Calculated properties

* monoclinic HfO2 [P21/c], Ca_{Hf}-Li_{i} complex, charge 0, spin 1/2, about C1 symmetry, nucleus: Hf with 7 O at 2.07 to 2.17 Å, 2.07 Å from the atom with the most spin: HSE06 (remark: this charge is never the stable one; the isotropic part lacks core polarization) smallest-magnitude principal value of the ¹⁷⁷Hf hyperfine tensor -20.4 MHz, ¹⁷⁷Hf A-tensor eigenvalue of intermediate magnitude -22.6 MHz, hafnium-177 hyperfine interaction tensor eigenvalue farthest from zero -23.4 MHz